Within r²SCAN+rVV10, a Si dangling bond (backed by three Si, a centre of the Pb family) near the interface of SiO2/Si(001) interface (model 3) (0.9 Å into the Si from interface 1, total charge 0, reaction: Si-H + H2O → Si-OH + H2) (remark: one path at one site in one model; the reactants have a lower arrangement; not checked against measurements) is found to have an initial state (IS) energy with the noninteracting neutral passivated defect and H2O gas molecule as the reference of -0.17 eV.
Within hybrid DFT (HSE06), a Si dangling bond (backed by three Si, a centre of the Pb family) near the interface of SiO2 on biaxially strained Si0.75Ge0.25(110) (in-plane lattice constant of Si) (0.7 Å into the Si0.75Ge0.25 from interface 2, total charge 0, reaction: Si-H + H2O → Si-OH + H2) (remark: one path at one site in one model; the bonds that change differ from those named; the reactants have a lower arrangement; not checked against measurements) is found to have an initial state (IS) energy with the noninteracting neutral passivated defect and H2O gas molecule as the reference of 0.70 eV.